Relaxed structures from a DFT study of SiH3(NMe2) adsorbed on Cu(100), with half a layer of Cl in fourfold hollows (c(2×2))

They can include metastable forms and reference structures, such as a clean host or a free molecule. Learned potentials proposed many of the starting structures, and made any amorphous part.

A slab (C2Cl8Cu64H9NSi), relaxed in r2SCAN+rVV10 with the first 32 atoms held:
85
Lattice="10.07 0 0 0 10.07 0 0 0 28" pbc="T T F"
Cu 1.259 1.259 5
Cu 3.776 1.259 5
Cu 6.294 1.259 5
Cu 8.811 1.259 5
Cu 1.259 3.776 5
Cu 3.776 3.776 5
Cu 6.294 3.776 5
Cu 8.811 3.776 5
Cu 1.259 6.294 5
Cu 3.776 6.294 5
Cu 6.294 6.294 5
Cu 8.811 6.294 5
Cu 1.259 8.811 5
Cu 3.776 8.811 5
Cu 6.294 8.811 5
Cu 8.811 8.811 5
Cu 0 0 6.78
Cu 2.518 0 6.78
Cu 5.035 0 6.78
Cu 7.553 0 6.78
Cu 0 2.518 6.78
Cu 2.518 2.518 6.78
Cu 5.035 2.518 6.78
Cu 7.553 2.518 6.78
Cu 0 5.035 6.78
Cu 2.518 5.035 6.78
Cu 5.035 5.035 6.78
Cu 7.553 5.035 6.78
Cu 0 7.553 6.78
Cu 2.518 7.553 6.78
Cu 5.035 7.553 6.78
Cu 7.553 7.553 6.78
Cu 1.259 1.258 8.583
Cu 3.777 1.259 8.568
Cu 6.294 1.259 8.584
Cu 8.811 1.259 8.569
Cu 1.259 3.777 8.568
Cu 3.776 3.777 8.583
Cu 6.294 3.776 8.569
Cu 8.812 3.776 8.584
Cu 1.259 6.295 8.584
Cu 3.776 6.294 8.569
Cu 6.293 6.294 8.582
Cu 8.812 6.294 8.568
Cu 1.259 8.811 8.569
Cu 3.776 8.811 8.583
Cu 6.294 8.812 8.569
Cu 8.812 8.812 8.584
Cu 0 0 10.367
Cu 2.517 0 10.366
Cu 5.036 0.001 10.365
Cu 7.553 0 10.367
Cu 0 2.517 10.365
Cu 2.516 2.516 10.363
Cu 5.037 2.517 10.366
Cu 7.553 2.518 10.368
Cu 0.001 5.035 10.366
Cu 2.517 5.037 10.366
Cu 5.034 5.035 10.365
Cu 7.553 5.033 10.364
Cu 0 7.553 10.367
Cu 2.518 7.552 10.37
Cu 5.033 7.552 10.366
Cu 7.553 7.553 10.363
Cl 1.256 1.258 12.021
Cl 6.298 1.255 12.024
Cl 3.767 3.769 12.014
Cl 8.822 3.778 12.024
Cl 1.254 6.296 12.019
Cl 6.298 6.293 12.01
Cl 3.779 8.823 12.015
Cl 8.808 8.808 12.025
H 6.486 3.763 13.751
H 3.835 6.391 13.884
H 7.481 6.005 14.617
H 5.127 3.101 14.676
C 6.03 3.708 14.751
Si 4.157 5.71 15.175
N 5.723 5.018 15.284
H 6.739 3.188 15.405
H 3.165 4.62 15.357
C 6.899 5.826 15.533
H 6.618 6.794 15.949
H 4.039 6.737 16.241
H 7.559 5.325 16.251

A slab (C2Cl8Cu64H9NSi), relaxed in r2SCAN+rVV10 with the first 32 atoms held:
85
Lattice="10.07 0 0 0 10.07 0 0 0 28" pbc="T T F"
Cu 1.259 1.259 5
Cu 3.776 1.259 5
Cu 6.294 1.259 5
Cu 8.811 1.259 5
Cu 1.259 3.776 5
Cu 3.776 3.776 5
Cu 6.294 3.776 5
Cu 8.811 3.776 5
Cu 1.259 6.294 5
Cu 3.776 6.294 5
Cu 6.294 6.294 5
Cu 8.811 6.294 5
Cu 1.259 8.811 5
Cu 3.776 8.811 5
Cu 6.294 8.811 5
Cu 8.811 8.811 5
Cu 0 0 6.78
Cu 2.518 0 6.78
Cu 5.035 0 6.78
Cu 7.553 0 6.78
Cu 0 2.518 6.78
Cu 2.518 2.518 6.78
Cu 5.035 2.518 6.78
Cu 7.553 2.518 6.78
Cu 0 5.035 6.78
Cu 2.518 5.035 6.78
Cu 5.035 5.035 6.78
Cu 7.553 5.035 6.78
Cu 0 7.553 6.78
Cu 2.518 7.553 6.78
Cu 5.035 7.553 6.78
Cu 7.553 7.553 6.78
Cu 1.259 1.259 8.577
Cu 3.779 1.258 8.567
Cu 6.295 1.258 8.585
Cu 8.809 1.259 8.568
Cu 1.259 3.779 8.567
Cu 3.778 3.778 8.583
Cu 6.295 3.776 8.569
Cu 8.811 3.777 8.584
Cu 1.259 6.294 8.585
Cu 3.776 6.295 8.57
Cu 6.294 6.295 8.583
Cu 8.812 6.294 8.569
Cu 1.259 8.809 8.567
Cu 3.777 8.811 8.585
Cu 6.293 8.812 8.57
Cu 8.81 8.811 8.583
Cu 5.035 0 10.369
Cu 7.552 0.001 10.369
Cu -0.001 2.518 10.359
Cu 2.52 2.519 10.355
Cu 5.036 2.517 10.367
Cu 7.553 2.517 10.369
Cu 0.001 5.034 10.368
Cu 2.517 5.035 10.367
Cu 5.035 5.036 10.364
Cu 7.553 5.035 10.367
Cu 0 7.552 10.368
Cu 2.518 7.553 10.37
Cu 5.034 7.554 10.369
Cu 7.552 7.552 10.366
Cu 2.519 10.069 10.358
Cu 10.069 10.068 10.358
Cl 1.265 1.254 11.991
Cl 6.29 1.259 12.025
Cl 3.781 3.778 12.025
Cl 8.811 3.774 12.023
Cl 1.259 6.292 12.028
Cl 6.293 6.294 12.022
Cl 3.772 8.815 12.029
Cl 8.809 8.809 12.018
H 1.617 3.73 14.101
H 3.207 1.854 14.323
H 8.876 1.31 14.365
H 0.029 3.597 14.87
H 0.353 9.551 14.884
C 1.083 3.334 14.976
N 1.244 1.9 15.068
H 2.683 0.38 15.151
C 2.621 1.468 15.168
Si 9.975 0.847 15.255
H 1.476 3.849 15.864
H 3.098 1.826 16.091
H 9.416 0.789 16.639

A slab (C2Cl8Cu64H9NSi), relaxed in r2SCAN+rVV10 with the first 32 atoms held:
85
Lattice="10.07 0 0 0 10.07 0 0 0 28" pbc="T T F"
Cu 1.259 1.259 5
Cu 3.776 1.259 5
Cu 6.294 1.259 5
Cu 8.811 1.259 5
Cu 1.259 3.776 5
Cu 3.776 3.776 5
Cu 6.294 3.776 5
Cu 8.811 3.776 5
Cu 1.259 6.294 5
Cu 3.776 6.294 5
Cu 6.294 6.294 5
Cu 8.811 6.294 5
Cu 1.259 8.811 5
Cu 3.776 8.811 5
Cu 6.294 8.811 5
Cu 8.811 8.811 5
Cu 0 0 6.78
Cu 2.518 0 6.78
Cu 5.035 0 6.78
Cu 7.553 0 6.78
Cu 0 2.518 6.78
Cu 2.518 2.518 6.78
Cu 5.035 2.518 6.78
Cu 7.553 2.518 6.78
Cu 0 5.035 6.78
Cu 2.518 5.035 6.78
Cu 5.035 5.035 6.78
Cu 7.553 5.035 6.78
Cu 0 7.553 6.78
Cu 2.518 7.553 6.78
Cu 5.035 7.553 6.78
Cu 7.553 7.553 6.78
Cu 1.259 1.258 8.584
Cu 3.777 1.257 8.569
Cu 6.294 1.258 8.584
Cu 8.811 1.259 8.57
Cu 1.258 3.775 8.568
Cu 3.776 3.776 8.579
Cu 6.295 3.776 8.567
Cu 8.812 3.776 8.584
Cu 1.259 6.294 8.583
Cu 3.776 6.296 8.568
Cu 6.294 6.295 8.582
Cu 8.812 6.294 8.568
Cu 1.259 8.812 8.57
Cu 3.777 8.811 8.585
Cu 6.294 8.812 8.57
Cu 8.811 8.811 8.584
Cu 0.001 0 10.367
Cu 5.034 0 10.37
Cu 7.553 0 10.368
Cu 0.001 2.517 10.367
Cu 2.517 2.515 10.362
Cu 5.036 2.517 10.362
Cu 7.552 2.516 10.367
Cu -0.001 5.033 10.364
Cu 2.517 5.035 10.362
Cu 5.037 5.038 10.36
Cu 7.553 5.035 10.365
Cu 0.001 7.552 10.366
Cu 2.518 7.552 10.368
Cu 5.035 7.554 10.368
Cu 7.554 7.554 10.366
Cu 2.518 10.069 10.369
Cl 1.262 1.264 12.03
Cl 6.288 1.255 12.027
Cl 3.79 3.783 11.993
Cl 8.802 3.772 12.023
Cl 1.252 6.281 12.015
Cl 6.304 6.3 12.017
Cl 3.771 8.805 12.028
Cl 8.818 8.815 12.023
H 0.751 3.348 14.312
H 2.898 2.216 14.495
H 4.641 5.707 14.662
H 0.606 5.037 14.815
H 2.461 6.815 14.832
C 1.091 4.088 15.046
N 2.532 4.225 14.979
H 4.31 3.113 15.067
C 3.235 2.977 15.209
Si 3.317 5.713 15.334
H 0.744 3.757 16.037
H 3.07 2.583 16.222
H 3.566 5.951 16.789

A slab (C2Cl8Cu64H9NSi), relaxed in r2SCAN+rVV10 with the first 32 atoms held:
85
Lattice="10.07 0 0 0 10.07 0 0 0 28" pbc="T T F"
Cu 1.259 1.259 5
Cu 3.776 1.259 5
Cu 6.294 1.259 5
Cu 8.811 1.259 5
Cu 1.259 3.776 5
Cu 3.776 3.776 5
Cu 6.294 3.776 5
Cu 8.811 3.776 5
Cu 1.259 6.294 5
Cu 3.776 6.294 5
Cu 6.294 6.294 5
Cu 8.811 6.294 5
Cu 1.259 8.811 5
Cu 3.776 8.811 5
Cu 6.294 8.811 5
Cu 8.811 8.811 5
Cu 0 0 6.78
Cu 2.518 0 6.78
Cu 5.035 0 6.78
Cu 7.553 0 6.78
Cu 0 2.518 6.78
Cu 2.518 2.518 6.78
Cu 5.035 2.518 6.78
Cu 7.553 2.518 6.78
Cu 0 5.035 6.78
Cu 2.518 5.035 6.78
Cu 5.035 5.035 6.78
Cu 7.553 5.035 6.78
Cu 0 7.553 6.78
Cu 2.518 7.553 6.78
Cu 5.035 7.553 6.78
Cu 7.553 7.553 6.78
Cu 1.259 1.258 8.584
Cu 3.776 1.258 8.569
Cu 6.294 1.258 8.585
Cu 8.811 1.259 8.57
Cu 1.258 3.776 8.567
Cu 3.777 3.777 8.58
Cu 6.295 3.776 8.568
Cu 8.811 3.776 8.584
Cu 1.259 6.295 8.582
Cu 3.776 6.296 8.568
Cu 6.294 6.295 8.582
Cu 8.811 6.294 8.568
Cu 1.259 8.812 8.57
Cu 3.776 8.812 8.585
Cu 6.293 8.812 8.569
Cu 8.812 8.812 8.584
Cu 0 0 10.368
Cu 2.518 0 10.369
Cu 5.035 0 10.368
Cu 7.552 0.001 10.367
Cu 0.001 2.517 10.366
Cu 2.517 2.518 10.363
Cu 5.036 2.517 10.363
Cu 7.552 2.518 10.368
Cu 0 5.035 10.364
Cu 2.516 5.038 10.361
Cu 5.036 5.036 10.362
Cu 7.553 5.034 10.364
Cu 2.518 7.553 10.369
Cu 5.035 7.553 10.367
Cu 7.552 7.553 10.365
Cu 10.069 7.554 10.365
Cl 1.264 1.257 12.025
Cl 6.288 1.263 12.03
Cl 3.768 3.786 11.999
Cl 8.821 3.772 12.022
Cl 1.245 6.298 12.015
Cl 6.299 6.284 12.015
Cl 3.78 8.808 12.024
Cl 8.804 8.815 12.022
H 6.727 3.394 14.204
H 3.34 6.231 14.277
H 4.475 2.475 14.57
H 7.095 5.024 14.787
C 6.515 4.125 14.996
N 5.102 4.427 15.036
H 5.546 6.977 14.999
H 3.213 3.526 15.221
Si 4.454 6.003 15.237
C 4.272 3.269 15.3
H 6.873 3.697 15.943
H 4.449 2.856 16.303
H 3.888 6.232 16.599

A slab (C2Cl8Cu64H9NSi), relaxed in rev-vdW-DF2 with the first 32 atoms held:
85
Lattice="10.204 0 0 0 10.204 0 0 0 28.3724" pbc="T T F"
Cu 1.276 1.276 5.066
Cu 3.826 1.276 5.066
Cu 6.378 1.276 5.066
Cu 8.928 1.276 5.066
Cu 1.276 3.826 5.066
Cu 3.826 3.826 5.066
Cu 6.378 3.826 5.066
Cu 8.928 3.826 5.066
Cu 1.276 6.378 5.066
Cu 3.826 6.378 5.066
Cu 6.378 6.378 5.066
Cu 8.928 6.378 5.066
Cu 1.276 8.928 5.066
Cu 3.826 8.928 5.066
Cu 6.378 8.928 5.066
Cu 8.928 8.928 5.066
Cu 0 0 6.87
Cu 2.551 0 6.87
Cu 5.102 0 6.87
Cu 7.653 0 6.87
Cu 0 2.551 6.87
Cu 2.551 2.551 6.87
Cu 5.102 2.551 6.87
Cu 7.653 2.551 6.87
Cu 0 5.102 6.87
Cu 2.551 5.102 6.87
Cu 5.102 5.102 6.87
Cu 7.653 5.102 6.87
Cu 0 7.653 6.87
Cu 2.551 7.653 6.87
Cu 5.102 7.653 6.87
Cu 7.653 7.653 6.87
Cu 1.276 1.275 8.693
Cu 3.827 1.276 8.679
Cu 6.378 1.275 8.694
Cu 8.929 1.276 8.68
Cu 1.276 3.827 8.679
Cu 3.826 3.827 8.693
Cu 6.378 3.826 8.679
Cu 8.93 3.826 8.694
Cu 1.276 6.378 8.694
Cu 3.826 6.378 8.679
Cu 6.378 6.378 8.69
Cu 8.93 6.378 8.678
Cu 1.276 8.928 8.681
Cu 3.826 8.928 8.693
Cu 6.378 8.929 8.679
Cu 8.93 8.929 8.694
Cu 0 0 10.495
Cu 2.551 0 10.494
Cu 5.103 0.001 10.492
Cu 7.655 0 10.494
Cu 2.55 2.55 10.491
Cu 0.001 2.55 10.493
Cu 5.104 2.551 10.493
Cu 7.654 2.552 10.494
Cu 0.002 5.103 10.493
Cu 2.551 5.104 10.494
Cu 5.101 5.101 10.49
Cu 7.655 5.1 10.489
Cu 0.001 7.653 10.495
Cu 2.552 7.653 10.497
Cu 5.1 7.653 10.49
Cu 7.656 7.655 10.488
Cl 6.386 6.379 12.147
Cl 1.274 1.275 12.166
Cl 6.383 1.271 12.168
Cl 3.82 3.82 12.16
Cl 8.94 3.829 12.169
Cl 1.274 6.379 12.166
Cl 3.832 8.939 12.161
Cl 8.927 8.925 12.17
H 6.596 3.796 13.952
H 3.971 6.492 14.097
H 7.671 6.058 14.715
H 5.213 3.213 14.92
C 6.149 3.788 14.966
Si 4.338 5.86 15.409
N 5.905 5.127 15.469
H 6.852 3.25 15.629
H 3.334 4.793 15.691
C 7.114 5.908 15.661
H 6.874 6.897 16.076
H 7.793 5.395 16.366
H 4.31 6.935 16.443

A slab (C2Cl8Cu64H9NSi), relaxed in vdW-DF2 with the first 32 atoms held:
85
Lattice="10.6168 0 0 0 10.6168 0 0 0 29.5204" pbc="T T F"
Cu 1.327 1.327 5.272
Cu 3.981 1.327 5.272
Cu 6.636 1.327 5.272
Cu 9.289 1.327 5.272
Cu 1.327 3.981 5.272
Cu 3.981 3.981 5.272
Cu 6.636 3.981 5.272
Cu 9.289 3.981 5.272
Cu 1.327 6.636 5.272
Cu 3.981 6.636 5.272
Cu 6.636 6.636 5.272
Cu 9.289 6.636 5.272
Cu 1.327 9.289 5.272
Cu 3.981 9.289 5.272
Cu 6.636 9.289 5.272
Cu 9.289 9.289 5.272
Cu 0 0 7.148
Cu 2.655 0 7.148
Cu 5.308 0 7.148
Cu 7.963 0 7.148
Cu 0 2.655 7.148
Cu 2.655 2.655 7.148
Cu 5.308 2.655 7.148
Cu 7.963 2.655 7.148
Cu 0 5.308 7.148
Cu 2.655 5.308 7.148
Cu 5.308 5.308 7.148
Cu 7.963 5.308 7.148
Cu 0 7.963 7.148
Cu 2.655 7.963 7.148
Cu 5.308 7.963 7.148
Cu 7.963 7.963 7.148
Cu 1.328 1.322 9.043
Cu 3.981 1.333 9.041
Cu 6.635 1.32 9.043
Cu 9.29 1.333 9.042
Cu 1.325 3.988 9.041
Cu 3.98 3.976 9.04
Cu 6.636 3.986 9.04
Cu 9.29 3.976 9.045
Cu 1.325 6.632 9.043
Cu 3.979 6.643 9.039
Cu 6.636 6.631 9.039
Cu 9.291 6.642 9.041
Cu 1.327 9.296 9.043
Cu 3.979 9.285 9.042
Cu 6.636 9.297 9.04
Cu 9.292 9.286 9.044
Cu 0.014 0.012 10.909
Cu 2.639 0.012 10.906
Cu 5.323 0.011 10.904
Cu 7.948 0.013 10.906
Cu 2.665 2.663 10.902
Cu 5.297 2.664 10.9
Cu 7.977 2.666 10.904
Cu 10.599 2.668 10.905
Cu 0.013 5.321 10.908
Cu 2.636 5.326 10.899
Cu 5.318 5.319 10.894
Cu 7.947 5.316 10.901
Cu 2.669 7.975 10.908
Cu 5.288 7.975 10.898
Cu 7.98 7.976 10.897
Cu 10.604 7.976 10.908
Cl 1.307 1.525 12.666
Cl 6.645 1.537 12.674
Cl 3.958 4.16 12.656
Cl 9.294 4.208 12.682
Cl 1.332 6.847 12.672
Cl 6.634 6.839 12.652
Cl 3.988 9.511 12.668
Cl 9.276 9.482 12.669
H 6.823 4.16 14.514
H 4.133 6.877 14.661
H 5.401 3.523 15.363
H 7.78 6.443 15.377
C 6.314 4.105 15.486
Si 4.412 6.153 15.93
N 6.007 5.441 16.016
H 3.429 5.057 16.073
H 6.979 3.57 16.175
C 7.2 6.253 16.291
H 6.916 7.214 16.723
H 7.855 5.735 17.001
H 4.307 7.13 17.037

A slab (Cl8Cu64), relaxed in vdW-DF2 with the first 32 atoms held:
72
Lattice="10.6168 0 0 0 10.6168 0 0 0 29.5204" pbc="T T F"
Cu 1.327 1.327 5.272
Cu 3.981 1.327 5.272
Cu 6.636 1.327 5.272
Cu 9.289 1.327 5.272
Cu 1.327 3.981 5.272
Cu 3.981 3.981 5.272
Cu 6.636 3.981 5.272
Cu 9.289 3.981 5.272
Cu 1.327 6.636 5.272
Cu 3.981 6.636 5.272
Cu 6.636 6.636 5.272
Cu 9.289 6.636 5.272
Cu 1.327 9.289 5.272
Cu 3.981 9.289 5.272
Cu 6.636 9.289 5.272
Cu 9.289 9.289 5.272
Cu 0 0 7.148
Cu 2.655 0 7.148
Cu 5.308 0 7.148
Cu 7.963 0 7.148
Cu 0 2.655 7.148
Cu 2.655 2.655 7.148
Cu 5.308 2.655 7.148
Cu 7.963 2.655 7.148
Cu 0 5.308 7.148
Cu 2.655 5.308 7.148
Cu 5.308 5.308 7.148
Cu 7.963 5.308 7.148
Cu 0 7.963 7.148
Cu 2.655 7.963 7.148
Cu 5.308 7.963 7.148
Cu 7.963 7.963 7.148
Cu 1.329 1.328 9.042
Cu 3.979 1.326 9.04
Cu 6.639 1.328 9.042
Cu 9.288 1.325 9.04
Cu 1.325 3.979 9.04
Cu 3.984 3.982 9.043
Cu 6.633 3.98 9.04
Cu 9.292 3.982 9.042
Cu 1.33 6.636 9.042
Cu 3.979 6.634 9.04
Cu 6.638 6.636 9.042
Cu 9.287 6.634 9.04
Cu 1.325 9.288 9.04
Cu 3.984 9.291 9.042
Cu 6.633 9.288 9.04
Cu 9.292 9.29 9.043
Cu 2.653 0.003 10.908
Cu 7.96 0.004 10.907
Cu 2.646 2.644 10.902
Cu 7.954 2.644 10.901
Cu 5.307 2.658 10.907
Cu 10.615 2.658 10.908
Cu 2.652 5.312 10.907
Cu 5.3 5.298 10.902
Cu 7.961 5.312 10.907
Cu 10.608 5.298 10.901
Cu 2.645 7.952 10.901
Cu 5.307 7.966 10.907
Cu 7.955 7.953 10.902
Cu 10.615 7.966 10.907
Cu 5.3 10.606 10.901
Cu 10.609 10.607 10.902
Cl 1.247 1.282 12.65
Cl 3.891 3.947 12.65
Cl 6.555 6.59 12.65
Cl 6.537 1.285 12.65
Cl 9.202 3.93 12.65
Cl 1.229 6.593 12.65
Cl 3.893 9.236 12.65
Cl 9.199 9.255 12.65
